DFT results

With PBEsol, we obtain for zinc blende GaN with Ca on 4.17% of the cation sites and Sn on 4.17% of the cation sites (stress-free, one quasi-random Ga44Ca2Sn2N48 cell) (remark: not checked against measurements) an a-axis length of 4.546 Å.